According to ωB97M-V/SMD//B3LYP-D4 with no outer waters, the monocation [In(S2O3)(H2O)5]⁺ in water solution (octahedral, singlet, ligand bound by 1 S; ligand, in any protonation state: thiosulfate) has an intrinsic atomic orbital (IAO) charge of the In atom of 1.48 e, an IAO-derived net charge of bound S2O3 of -1.26 e, an average IAO charge per water ligand of 0.16 e and a maximum hydrogen IAO charge of 0.444 e.

According to ωB97M-V/SMD//B3LYP-D4 with no outer waters, the monocation [In(H2P2O7)(H2O)5]⁺ in water solution (octahedral, singlet, ligand bound by 1 phosphoryl O, protonated at phosphoryl O ×2; ligand, in any protonation state: pyrophosphate) has an intrinsic atomic orbital (IAO) charge of the In atom of 1.69 e, an IAO-derived net charge of bound H2P2O7 of -1.46 e, an average IAO charge per water ligand of 0.15 e and a maximum hydrogen IAO charge of 0.446 e.

According to ωB97M-V/SMD//B3LYP-D4 with no outer waters, the monocation [In(C3H2O4)(H2O)4]⁺ in water solution (octahedral, singlet, ligand bound by 2 carboxyl O; ligand, in any protonation state: malonate) has an intrinsic atomic orbital (IAO) charge of the In atom of 1.67 e, an intrinsic atomic orbital charge on the malonate ligand of -1.41 e, an average IAO charge per water ligand of 0.19 e and a maximum hydrogen IAO charge of 0.446 e.

According to ωB97M-V/SMD//B3LYP-D4 with no outer waters, aqueous [In(C7H3NO4)(H2O)4]⁺ (pentagonal bipyramidal, singlet, ligand bound by 2 carboxyl O and 1 ring N; ligand, in any protonation state: dipicolinate) has an intrinsic atomic orbital (IAO) charge of the In atom of 1.61 e, an intrinsic atomic orbital charge on the dipicolinate ligand of -1.30 e, an average IAO charge per water ligand of 0.17 e and a maximum hydrogen IAO charge of 0.443 e.

According to ωB97M-V/SMD//B3LYP-D4 with no outer waters, aqueous-phase [In(C2H7NO)(H2O)4]3+ (octahedral, singlet, ligand bound by 1 alcohol OH and 1 amine N, protonated at coordinated alcohol O; ligand, in any protonation state: ethanolamine) has an intrinsic atomic orbital (IAO) charge of the In atom of 1.70 e, an intrinsic atomic orbital charge on the ethanolamine ligand of 0.50 e, an average IAO charge per water ligand of 0.20 e and a maximum hydrogen IAO charge of 0.450 e.

According to ωB97M-V/SMD//B3LYP-D4 with no outer waters, aqueous [In(C7H5O2)(H2O)5]²⁺ (octahedral, singlet, ligand bound by 1 carboxyl O; ligand, in any protonation state: benzoate) has an intrinsic atomic orbital (IAO) charge of the In atom of 1.71 e, an intrinsic atomic orbital charge on the benzoate ligand of -0.58 e, an average IAO charge per water ligand of 0.17 e and a maximum hydrogen IAO charge of 0.448 e.

According to ωB97M-V/SMD//B3LYP-D4 with no outer waters, aqueous-phase [In(C2H3N3)2(H2O)4]3+ (octahedral, singlet, ligand bound by 2 ring N, protonated at ring N ×2; ligand, in any protonation state: 1,2,4-triazole) has an intrinsic atomic orbital (IAO) charge of the In atom of 1.63 e, a mean intrinsic atomic orbital charge per 1,2,4-triazole ligand of 0.35 e, an average IAO charge per water ligand of 0.17 e and a maximum hydrogen IAO charge of 0.447 e.

At the ωB97M-V/SMD//B3LYP-D4 with no outer waters level, the monocation [In(C5H7NO4)(H2O)3]⁺ in water solution (distorted octahedral, singlet, ligand bound by 1 amine N and 2 carboxyl O; ligand, in any protonation state: L-glutamate) shows an intrinsic atomic orbital (IAO) charge of the In atom of 1.62 e, an intrinsic atomic orbital charge on the L-glutamate ligand of -1.18 e, an average IAO charge per water ligand of 0.19 e and a maximum hydrogen IAO charge of 0.445 e.